According to r2SCAN, tetragonal Nb$_{12}$K$_{4}$O$_{19}$ [I4/mmm] has a shear modulus of 78 GPa and a Young's modulus of 199 GPa. At the r2SCAN level, interstitial H (H$_{i}$) in tetragonal ZnCd$_{2}$MgTe$_{4}$ [P-4m2] shows a binding energy of one added H atom of -1.77 eV, a volume that one added H atom takes up of 17.5 Å³ and a change of the cell's net moment with one H atom added of 1 μB. According to r2SCAN+rVV10, tetragonal NdHTe [P4/nmm] has a shear modulus of 41 GPa and a Young's modulus of 102 GPa. At the r2SCAN level, Si15C12N4 [I-43m] shows a magnetic moment of 0.00 μB per atom. According to r2SCAN+rVV10, tetragonal Ir$_{2}$KSb$_{2}$ [P4/nmm] has a magnetic moment of 0.00 μB per atom. At the r2SCAN level, the (0001) surface of Zr10Te11 [P3m1] shows a surface energy of 0.07 J/m². According to r2SCAN, a neutral O vacancy defect (Vac$_{O}$) in monoclinic Al$_{3}$Y$_{8}$AsO$_{19}$ [P2$_{1}$] has a change of the net moment by a vacancy of 0.00 μB. According to HSE06, cubic Ir$_{3}$Si$_{7}$ [Im-3m] has a calculated band gap of 0.78 eV. At the RPBE level, the tetragonal AlZnCu$_{2}$Pt$_{4}$(112) surface [P4/mmm] shows an adsorption energy of O by RPBE of 0.57 eV. At the r2SCAN level, the rhombohedral AgY$_{4}$Si$_{3}$As$_{2}$(20-25) surface [R-3m] shows a work function of 3.83 eV. According to RPBE, the orthorhombic Zn$_{3}$Ni$_{7}$(010) surface [Cmmm] (slab: large) has an adsorption energy of H by RPBE of -0.04 eV, an adsorption energy of Cl by RPBE of -0.67 eV and an adsorption energy of H less that of Cl by RPBE of 0.63 eV. According to r2SCAN+rVV10, ZnAl2SeS3 [Pnma] has a density of 3.22 g/cm³, an energy above competing phases of 89 meV/atom and a cohesive energy of 4.08 eV/atom.